* Cs<sub>2</sub>PuI<sub>2</sub>Br<sub>4</sub> (No. 12): r²SCAN+U number of 5p electrons per cesium atom in filled states 6.0, centroid of the occupied Cs 5p PDOS (E<sub>VBM</sub> = 0) -7.04 eV, number of 6d electrons per plutonium atom in filled states 2.4, number of 5f electrons per plutonium atom in filled states 4.9, centroid of the occupied Pu 5f PDOS (E<sub>VBM</sub> = 0) -1.81 eV, number of 5p electrons per iodine atom in filled states 5.3